Simulation summary

aluminum impurity at the Σ5 (210)[001] symmetric tilt boundary in fcc iridium, substitutional (Ir replaced), solute loading 6.05 atoms per nm² | PBEsol + SOC + Landauer transport (remark: the same calculation in r2SCAN missed its lab check on pure metals' clean boundaries; may not be converged) | impurity-induced excess boundary resistance (resistance × area) 0.522 fΩ m² | specific resistance 1.02 fΩ m² | mean reflection coefficient for electrons 66.6 % | area-normalised Landauer conductance, G/A 0.6541 ×10¹⁵ S/m²
aqueous equilibrium [Y(H2O)8]³⁺ + C2H4O7P2⁴⁻ ⇌ [Y(C2H5O7P2)(OH)(H2O)6]⁻ + H2O, ligand, in any protonation state: 1-hydroxyethane-1,1-diphosphonate | ωB97M-V/C-PCM//B3LYP-D4 with no outer waters (remark: the same calculation in ωB97M-V/SMD missed its lab check) | log K for binding at 25 °C 52.0
a-InGaZnO₄ cooled at a rate of 270 × 10¹² K/s, Ga atom (bonded to 4 O; to 5 O without the defect; 2.42 Å from the defect) at an O vacancy (charge 0; the missing O was bonded to 2 In and 1 Ga; nearest metals In at 1.7 Å, In at 1.8 Å, Ga at 2.4 Å, Ga at 3.5 Å and In at 3.7 Å) | LAK on r2SCAN geometries (remark: such values missed their lab check; a learned potential made the glass; includes a lasting rearrangement of the glass) | ⁷¹Ga NMR quadrupolar coupling parameter C_Q 46.6 MHz
the aqueous cleavage of the Si-N bond of SiF3-NHSiH3 (a cluster model of silicon nitride) by F⁻, 1 further explicit water, etchant at 1 mol/L, associative path | ωB97M-V/SMD//B3LYP-D4 (remark: this method missed its lab check; with so few waters the separated reactants lie too high, so the etchant seems too reactive) | ΔE_el(separated reactants → reactant complex) -36.4 kJ mol⁻¹ | electronic energy of the first transition state (Si-F bond formation) relative to the separated reactants -33.1 kJ mol⁻¹ | first-intermediate (adduct) electronic energy relative to the free reactants -124.5 kJ mol⁻¹ | electronic energy of the second transition state relative to the separated reactants (Si-O forms and H transfer) -58.4 kJ/mol | ΔE_el(separated reactants → adduct IM2) -152.0 kJ mol⁻¹ | third-step (Si–N bond scission) transition-state electronic energy relative to the reactants at infinite separation -121.8 kJ mol⁻¹
GaN (P63mc), Ge on Ga's site at the threading edge (a-type) dislocation, Burgers vector 1/3⟨11-20⟩, line along [0001], glide plane (1-100), core structure: 5/7 ring, one defect per 10.4 Å of line | HSE06 on r2SCAN geometries (remark: the same calculation in r2SCAN missed its lab check in Si) | defect–dislocation binding energy for q = +1, positive for attraction 0.83 eV
gas-phase dissociative ionization e⁻ + SnH3(OiPr) → SnH2(OiPr)⁺ + H + 2 e⁻ | r2SCAN-D4//ωB97X-D3(BJ) (remark: not checked against measurements) | thermodynamic threshold energy at 0 K 10.19 eV
TiN(111) with a full layer of O in place of the next N layer, with adsorbed CO, 1.08 intact molecules per nm² | r2SCAN+rVV10 (remark: not checked against measurements; an idealized termination) | adsorbate binding energy E_b (more negative = stronger binding) -0.13 eV
Ta at the coincidence interface of Ru(0001) with Al-terminated α-Al2O3(0001), one solute atom per 0.76 nm², matched at 3:1 surface cells, rotated by 30°, Al2O3 strained by -1.6% and -1.6% | r²SCAN (remark: not checked against measurements; an idealized interface, with no sites tried inside the Al2O3; the cell's two interfaces act on each other across the thin layer; a lower structure may exist; a lower, rearranged form isn't counted) | minimum segregation energy over all sites, relative to a substitutional site in bulk Ru (negative if bound) -0.45 eV
hydroxylated m-HfO₂(-111) with 2.3 terminal and 2.3 bridging OH groups per nm², band of the bend of CH bonded to two C (mixed with the bend of NH bonded to C and Hf; C-C stretch of CH bonded to two C; the 3rd highest in wavenumber of 9 such; one mode per cell) at the reacting site after the step OH* + aniline → NHPh* + H2O, lateral cell size 1.3 nm² | r2SCAN+rVV10 (remark: such values missed their lab check in r2SCAN+rVV10; the product may have lower forms) | ω_harm 1343 cm⁻¹ | harmonic frequency of the deuterated isotopologue (D replacing H) 1061 cm⁻¹
bare Rh(111), reaction SiH4 → SiH3* + H* (dissociative adsorption), 0.99 nm² cell | r2SCAN+rVV10 (remark: this method missed its lab check on barriers; no saddle was found; r2SCAN+rVV10's magnetism here may be an artefact) | activation barrier relative to the start of the reaction pathway 0.00 eV
gaseous Ge(NHMe)3, name: tris(methylamido)germanium | ωB97M-V//ωB97X-D3(BJ) (remark: not checked against measurements) | AEA 1.67 eV
splitting of CH₃CH* into CH₃* + CH* on the mixed cobalt/silicon-terminated CoSi(100) surface | harmonic transition-state theory on rev-vdW-DF2 (remark: this method missed its lab check on barriers) | base-10 logarithm of the forward reaction rate constant in s⁻¹ at 200 °C 1.5 | base-10 logarithm of the forward reaction rate constant in s⁻¹ at 300 °C 3.6 | base-10 logarithm of the forward reaction rate constant in s⁻¹ at 400 °C 5.1 | log₁₀(k_−1/s⁻¹), reverse step, per site with θ = 1 for each reacting adsorbate, T = 300 °C 4.1
2×1-reconstructed clean Ge(001), reaction C2H2(g) → C2H2* (addition to dangling bonds; one C atom bonds to each site) at the two atoms of one dimer (bare Ge and bare Ge), 2.56 nm² slab cell | transition-state theory on RPBE//r2SCAN+rVV10 (remark: r2SCAN+rVV10 missed its lab check on barriers) | log10(rate/s⁻¹) per free site from the gas at 1 Torr, 300 °C 0.6 | log10(rate/s⁻¹) per free site from the gas at 1 Torr, 400 °C 0.9 | log10(rate/s⁻¹) per free site from the gas at 1 Torr, 500 °C 1.2
a-SiO₂ (4.1 OH/nm²), band of the antisymmetric C-H stretch of CH3 bonded to Si (4 modes per cell) at the reacting site after the step O-H* + O-SiMe2(NMe2)* → (O)2SiMe2* + HNMe2 (earlier: SiMe2(NMe2)2 binds at O-H and loses NMe2 as HNMe2), lateral cell size 1.5 nm² | GGA-PBEsol (remark: not checked against measurements; one small patch, and a learned potential made the glass; the product may have lower forms) | infrared band strength per cell for out-of-plane polarisation 1.1 km/mol
perovskite SrTiO3, (001) film clamped to the lattice of BaSnO3, space group Ima2, pseudocubic axes a ≤ b | PBEsol on r2SCAN+rVV10 geometries (remark: not checked against measurements) | average strontium Born charge along a 2.64 e | average Z*_bb(Sr) 2.64 e | average Born effective charge of Sr along the c axis 2.43 e | average titanium Born charge along a 5.03 e | average Z*_bb(Ti) 5.03 e | average Born effective charge of Ti along the c axis 6.49 e
amorphous Ta₂O₅ surface with an OH density of 4.7 nm⁻², reaction Ru(tmm)(CO)3 → Ru(tmm)(CO)2* + CO (Ru(tmm)(CO)3 = tricarbonyl(trimethylenemethane)ruthenium) at a full inhibitor layer of acetic acid (bound by AcOH + OH* → C2H3O2* + H2O; 3.9 per nm²), lateral cell area: 1.27 nm² | r2SCAN+rVV10 (remark: not checked against measurements; one patch of a glass that a learned potential made; the reference layer relaxed to a lower form; the separated products may be too high; the slab has a lower form) | ΔE, separated reactants → separated products 0.62 eV
F-exchanged Si(100)-(2×1):Cl (one Cl per dimer atom) with 0.8 Cl per nm² converted to F, removal of one surface atom as SiF(g), lateral cell area of 1.18 nm² | HSE06//r2SCAN+rVV10 (remark: not checked against measurements; an upper bound) | ΔE_removal at the most favorable site found, with any ligands drawn from the surface 6.02 eV
regular Hf-O bond near the interface of monoclinic HfO2(001) on amorphous SiO2, 0.3 Å into the monoclinic HfO2 from interface 1, total charge 0, reaction: Hf-O + H2 → Hf-H + H-O | r²SCAN (remark: one path at one site in one model; only H's modes are counted; not checked against measurements) | ZPE(TS) − ZPE(initial state), H isotope 0.051 eV | zero-point energy correction to the forward activation energy, with deuterium 0.036 eV | zero-point correction to the reverse barrier with hydrogen -0.138 eV | ZPVE correction to the reverse reaction barrier with D -0.098 eV | ZPE correction to ΔE_rxn with ordinary hydrogen (protium) 0.189 eV | ZPE(final state) − ZPE(initial state), D isotope 0.134 eV
Zr₃As₂ (No. 62), r2SCAN-relaxed structure, b < c < a | HSE | average Fermi velocity 3.33 ×10⁵ m/s
clean Cu(111) surface, isopropanol adsorbed, lateral cell area: 0.88 nm² | optB88-vdW//r2SCAN+rVV10 (remark: not checked against measurements) | molecular ΔE_ads (negative for binding) -0.60 eV
α-Al₂O₃ (No. 167), Al vacancy (V_Al), net magnetization 1 μB (q = -2), 0 μB (q = -3) | DD-r2SCAN | (2-/3-) CTL above the VBM 2.97 eV | (2-/3-) CTL below the CBM 7.18 eV
heavily zirconium-doped SnO₂ (P42/mnm) with 2.08% tin-site substitution (5.7×10²⁰ cm⁻³), regularly spaced neutral dopants, constrained to the pristine r2SCAN cell | r²SCAN (remark: not checked against measurements) | mean Δa/a_0 (free cell) 0.050 % | stress-free strain along c 0.044 % | eigenstrain perpendicular to the c axis 0.052 % | Δa/a per unit doping concentration 0.86 Å^3 | calculated lattice-strain component of ΔE_g upon doping -0.017 eV
gas-phase reaction Hf(iPr)Cl3 → HfCl3 + iPr | a collision-limit estimate on r2SCAN-D4//PBE0-D3(BJ) (remark: not checked against measurements) | upper limit of log10 k∞ (k∞ in s⁻¹) at 200 °C -10.0 | upper limit of log10 k∞ (k∞ in s⁻¹) at 300 °C -5.0 | upper limit of log10 k∞ (k∞ in s⁻¹) at 400 °C -1.4
aqueous cleavage of the Al-O bond of [Al(OH)3-OSi(OH)3]⁻ (a cluster model of a silicate of Al) by acid hydrolysis with H3O⁺, 3 additional explicit water molecules, 1 M etchant, hydrolysis | ωB97M-V/SMD//B3LYP-D4 (remark: this method missed its lab check; the metal has fewer neighbors than in many solids, so may react far more easily than its film; the metal may hold too few waters; ωB97M-V's barriers on metals are below measured ones; forms with a further bridge, which can be much lower, were left out) | ΔG‡(25 °C, largest rise from reactants or any earlier minimum) 43.1 kJ mol⁻¹ | log10(k_Eyring/s⁻¹) per bond at 25 °C with 1 mol/L etchant 5.2